We ran r²SCAN on HSE06 geometries on Zr substituting for Ga in zinc-blende gallium phosphide (charge -1, spin 1, about Td symmetry, nucleus: Ga with 4 P at 2.36 Å, 6.69 Å from the atom with the most spin, mean of 12 alike) and found that its N↑ − N↓ in the atom's Voronoi cell is 0.001 electrons.

When the antipolar Pbca phase of Hf$_{0.5}$Zr$_{0.5}$O$_2$ with uncompensated oxygen vacancies at 1.56% of the oxygen sites (coherent with the (111) plane of the polar phase at -2% biaxial strain, in its own most stable orientation, one SQS supercell (Hf$_{16}$Zr$_{16}$O$_{63}$)) is calculated with r²SCAN+rVV10, the Bader charge of Hf (average) is 2.73 e, the Bader charge of Zr (average) is 2.61 e and the Bader charge of O (average) is -1.35 e.

We ran r2SCAN on brittle cleavage along a (111) sheet of Si solutes occupying Ir lattice sites in iridium (Fm-3m) (silicon sheet concentration 3.91/nm², equivalent to 1 in every 4 primitive planar cells, neutral supercell, split at an interlayer distance of 2.22 Å) (remark: not checked against measurements) and found that its relaxed cleavage energy (sum over both faces) is 4.63 J/m^2.

When an N atom (bonded to 2 C and Sn, and to Zr of the surface; one of 2 alike) of intact adsorbed Sn(NMe2)4 on OH-terminated m-ZrO$_2$(-111) (4.5 bridging OH nm⁻²) (adsorbate coverage of 0.75 per nm²) is calculated with HSE06 ΔSCF on r²SCAN+rVV10 geometries (remark: not checked against measurements; a bond of the surface opens), the ΔE$_B$(N 1s) vs. gas-phase Sn[N(CH3)2]4 (N bonded to 2 C and Sn) is -0.42 eV.